Computed values

[r2SCAN] Y3CuAu3 [Imm2]: field gradient Vzz (Cu) = 7.41 ×10²¹ V/m², field gradient's asymmetry (Cu) = 0.10, quadrupole coupling size (Cu) = 39.4 MHz, highest NQR line (Cu) = 19.7 MHz